Calculated properties

r2SCAN meta-GGA gives La6Zn2C (P21/c) a ⟨q$_{Bader}$⟩(La) of 0.93 e, a ⟨q$_{Bader}$⟩(Zn) of -1.70 e and a ⟨q$_{Bader}$⟩(C) of -1.98 e.
r2SCAN+U predicts that BiMgFe$_2$O$_6$ (No. 146) has an unscreened plasma frequency of 0.79 eV, a √⟨v_F²⟩ of 1.93 ×10⁵ m/s, a bulk resistivity × electron mean free path of 183 ×10⁻¹⁶ Ω m², a min. plasma freq. of 0.72 eV, a maximum plasma frequency of 0.82 eV and a best-axis ρλ of 159 ×10⁻¹⁶ Ω m².
r2SCAN meta-GGA gives Ca2LaAg6 (P6/mmm) an unscreened plasma frequency of 4.09 eV, a √⟨v_F²⟩ of 5.37 ×10⁵ m/s, a bulk resistivity × electron mean free path of 17.2 ×10⁻¹⁶ Ω m², a min. plasma freq. of 3.91 eV, a maximum plasma frequency of 4.18 eV and a best-axis ρλ of 16.5 ×10⁻¹⁶ Ω m².
r2SCAN meta-GGA gives Ca2MgPd4Sn3 (P-4m2) a real relative permittivity (n² − k²) at 633 nm of -10 and an Im(ε) at 633 nm of 8.5.
HSE06 hybrid DFT gives MnTiVSe$_4$ (No. 8) a calculated E$_{gap}$ of 0.88 eV.
r2SCAN+U predicts that Ag$_2$NiGaF$_8$ (No. 10) has a total magnetic moment per atom of 0.25 Bohr magnetons per atom.
r2SCAN meta-GGA predicts that Y$_4$SiCBi (No. 63) has a R at λ = 450 nm of 39 %, a R at λ = 550 nm of 41 %, a R at λ = 633 nm of 39 % and a R at λ = 650 nm of 39 %.
r2SCAN+rVV10 gives K₂CaPaSe₄ (P2/m) an electron effective mass of 5.80 m_0.
r2SCAN+rVV10 predicts that AgHgI2 (P-1) has a m$_e$* at 20° from [110] of 0.34 m_0, a m$_e$* at 27° from [1$\bar{1}$1] of 2.1 m_0 and a m$_e$* at 12° from [1$\bar{1}$$\bar{1}$] of 3.8 m_0.
r2SCAN meta-GGA predicts that orthorhombic Mn2B (Fddd) has an unscreened plasma frequency of 1.42 eV, a √⟨v_F²⟩ of 1.82 ×10⁵ m/s, a bulk resistivity × electron mean free path of 50.8 ×10⁻¹⁶ Ω m², a min. plasma freq. of 0.84 eV, a maximum plasma frequency of 1.78 eV and a best-axis ρλ of 34.8 ×10⁻¹⁶ Ω m².
r2SCAN+U gives Cu2CoTeO6 (C2/c) a calculated band gap in the semiconducting spin channel of 1.51 eV.
r2SCAN+U predicts that BaMoF$_5$ (No. 19) has a total magnetic moment per atom of 0.43 Bohr magnetons per atom.